Computed values

compound; system; theory; remark; result
amorphous Ga-Zn oxide (Ga:Zn = 5:1); O atom (bonded to 2 Ga and 1 Zn at 1.81 to 2.02 Å), defect-free, quenched sample 2; LAK on r2SCAN geometries; "such values missed their lab check; a learned potential made the glass"; quadrupole coupling C_Q of ¹⁷O 5.82 MHz
amorphous 4:1:1 indium-gallium-zinc oxide; "O atom (bonded to 2 In and 1 Ga; 2.95 Å from the defect) at interstitial H (charge -1; as a hydroxyl; nearest metals In at 2.3 Å, Zn at 2.4 Å, In at 2.6 Å, In at 2.7 Å and In at 3.4 Å)"; HSE06 on r2SCAN geometries; "such values missed their lab check; a learned potential made the glass; it may ionize in a larger cell; metals trap two of the electrons, and in HSE06 such forms are almost never as stable as charge +1; includes a lasting rearrangement of the glass"; quadrupole coupling C_Q of ¹⁷O 3.66 MHz
amorphous 3:1:2 indium-gallium-zinc oxide; "O atom (bonded to 3 In and 1 Ga; to 2 In and 1 Ga without the defect; 2.89 Å from the defect) at an O vacancy (charge 0; the missing O was bonded to 2 In and 2 Zn; nearest metals Zn at 1.7 Å, In at 2.0 Å, Zn at 2.3 Å, In at 2.5 Å and In at 3.2 Å)"; r²SCAN; "such values missed their lab check; a learned potential made the glass; it may ionize in a larger cell"; "quadrupole coupling C_Q of ¹⁷O 2.97 MHz; field-gradient asymmetry η 0.48"
amorphous In-Ga oxide (In:Ga = 1:2); "O atom (bonded to 1 In and 2 Ga; 3.10 Å from the defect) at interstitial H (charge +1; as a hydroxyl; nearest metals Ga at 2.4 Å, In at 2.5 Å, Ga at 2.6 Å, In at 2.7 Å and Ga at 2.8 Å)"; LAK on r2SCAN geometries; "such values missed their lab check; a learned potential made the glass"; quadrupole coupling C_Q of ¹⁷O 4.86 MHz